First-principles data

With r²SCAN, we obtain for PtIrSi [F-43m] a density of states within about 0.2 eV of the Fermi energy of 0.564 states/eV per atom and a ⟨v$_F$⟩ of 4.053 10⁵ m/s.